DFT results

| crystal | symmetry | system | functional | result |
|---|---|---|---|---|
| Pb2TiSnO6 | P4/mmm | on the lattice of Ba2TiSnO6 | HSE | theoretical direct band gap 3.086 eV |
| Al5BN6 | P3m1 | at 10 GPa | PBE0@PBE | theoretical band-gap energy 6.68 eV |
| ZnGaAlO4 | Imma | - | PBE0@PBE | theoretical direct band gap 5.854 eV |
| InLiSe | P4/mmm | - | SevenNet-l3i5 (machine-learned potential) | volume 26.3 Å^3/atom |